With v2-sregTM, we obtain for an isolated sheet of SbAt₃ (R3̄) (3 ML) an ionization energy of 5.8 eV.
Calculations on the (112̄0) surface of Mg-Y-Au-Zn compound MgYAu₄Zn₂ (R3̄m) (11.2 Å thick layer) with BEEF-vdW yield a theoretical band gap of 0.0 eV.
With HSE06 hybrid DFT, we obtain for the (110) surface of Ni4Cu (I4/m) (7.8 Å film) (remark: doubtful: the cells may be in different spin or electronic states, so their differences needn't come from the stated change) a net magnetic moment of 0.7 μB/atom.
Calculations on an I_{Se} center in a sheet of ZrSeTe (site fraction 1/12) with PET-MAD-S 1.6 (machine-learned potential) yield a substitution energy of 0.1 eV.